{"compound": "Y5TaWO12", "space_group": "C2, #5", "method": "HSE06", "calculated least direct gap [eV]": 2.52, "density [g/cm³]": 6.59, "energy above competing phases [meV/atom]": 30}
{"compound": "Sb2F3", "space_group": "R3, #146", "method": "HSE06", "calculated least direct gap [eV]": 3.03, "calculated band gap with spin-orbit coupling [eV]": 2.80}
{"compound": "corundum-type indium(III) oxide", "measured": "In2O3 (cubic, Ia-3): band gap = 2.8 eV", "method": "HSE06", "calculated least direct gap [eV]": 2.74}
{"compound": "Tl2Ga4O9", "space_group": "P3c1, #158", "method": "HSE06", "calculated least direct gap [eV]": 2.38, "calculated band gap with spin-orbit coupling [eV]": 2.36}
{"compound": "Rb2Ba4Ti2O9", "space_group": "I4/m, #87", "method": "HSE06", "calculated least direct gap [eV]": 4.81}
{"compound": "BeSe (beryllium selenide)", "space_group": "P6_3mc, #186", "measured": "BeSe (adamantine, F-43m): band gap = 4.3 eV (300 K); BeSe (sphalerite, F-43m): density = 4.315 g/cm³; BeSe (zincblende, F-43m): smallest direct gap = 5.5 eV (direct gap at zone centre)", "method": "HSE06+D3", "calculated least direct gap [eV]": 5.13, "calculated band gap with spin-orbit coupling [eV]": 3.79, "density [g/cm³]": 4.46, "energy above competing phases [meV/atom]": 8}
{"compound": "ScAlW3O12", "space_group": "P213", "method": "HSE06", "calculated least direct gap [eV]": 5.94}
{"compound": "LaSiO3F", "space_group": "P-62c", "method": "r2SCAN", "calculated least direct gap [eV]": 5.47, "calculated band gap with spin-orbit coupling [eV]": 5.39}
{"compound": "Zn4InAsSe4", "space_group": "P1, #1", "method": "HSE06", "calculated least direct gap [eV]": 1.80, "calculated band gap with spin-orbit coupling [eV]": 1.69}
{"compound": "Ba2AuO3", "space_group": "Cmcm, #63", "method": "r²SCAN+rVV10", "calculated least direct gap [eV]": 2.46}
{"compound": "Li2Cu2HgZnSnSiS8", "space_group": "P2", "method": "HSE06", "calculated least direct gap [eV]": 2.22, "calculated band gap with spin-orbit coupling [eV]": 2.21}
{"compound": "Zn4PS2Br", "space_group": "I-4, #82", "method": "HSE06", "calculated least direct gap [eV]": 3.03, "calculated band gap with spin-orbit coupling [eV]": 2.99}
{"compound": "La5Ta2O12", "space_group": "C2/m, #12", "method": "PBE0", "calculated least direct gap [eV]": 2.48, "density [g/cm³]": 7.02}
{"compound": "Sr2TeF2", "space_group": "I4/mmm", "method": "HSE06", "calculated least direct gap [eV]": 3.47, "calculated band gap with spin-orbit coupling [eV]": 3.09}
{"compound": "Cs4NiPtAs4", "space_group": "C2/m, #12", "method": "HSE06", "calculated least direct gap [eV]": 1.76, "calculated band gap with spin-orbit coupling [eV]": 1.49}
{"compound": "In2SiO5", "space_group": "P-1", "method": "HSE06", "calculated least direct gap [eV]": 4.25, "calculated band gap with spin-orbit coupling [eV]": 4.17}